First-principles data

We ran HSE06 (relaxed in HSE06) on fluorine interstitial (F_i) in amorphous InGaZnO$_{4}$ (site where it relaxes to a fluoride ion in charge state -1, F coordinated to two In atoms at 2.12 and 2.12 Å, E$_{F}$ at the CBM, relative to ½F$_{2}$) (remark: a learned potential made the glass; not checked against measurements; one site in one model) and found that its formation energy (charge -1) is -3.51 eV.
We ran rev-vdW-DF2 on SiCl adlayer on Si-terminated MnP-type RhSi(011) (b < a < c) (in-plane cell area 1.58 nm²) (remark: at best metastable in rev-vdW-DF2; lies above a mixture of thinner and denser layers in rev-vdW-DF2) and found that its work function (8.2 per nm²) is 5.54 eV, its mean Bader charge per adsorbate (8.2 per nm²) is 0.13 e, its work function (8.8 per nm²) is 5.42 eV and its mean Bader charge per adsorbate (8.8 per nm²) is 0.14 e.
We ran r2SCAN meta-GGA on Mo in Im-3m (under a constant hydrostatic pressure of 4 GPa, in shear on (112) along [-1-11], other stresses relaxed, stress and strain counted from the hydrostatic state) and found that its strain normal to the plane (at 19.2% shear strain) is 0.7 % and its strain normal to the plane (at 21% shear strain) is 0.9 %.
When ZrRh3 (Pm-3m) is measured, a = 3.927 Å (Cu3Au type). When L12 ZrRh$_{3}$ is calculated with RPBE, the lattice constant a is 3.981 Å.